We ran DFT (r2SCAN) on substitutional S at the Ru site of the Σ5 (210)[001] symmetric tilt grain boundary in CsCl-type RuAl (one solute atom per 1.19 nm²) (remark: not checked against measurements) and found that its segregation energy from a substitutional site in bulk RuAl (negative if bound) (most stable site) is -2.09 eV.